DFT results

DFT (r2SCAN) gives C1 La2 O7 Si1 (#2) (evaluated at temperature T = 600 K) a third- to second-order force ratio F3/F2 in percent at classical thermal displacements of 18, a 4ph percentage of the scattering rate of heat-carrying modes of 23 and a percentage of κ_lat carried by phonon coherences of 36. r²SCAN+rVV10 gives Ba2 Si1 Te4 (#11) a gravimetric heat capacity at constant volume (298 K) of 0.206 J g⁻¹ K⁻¹.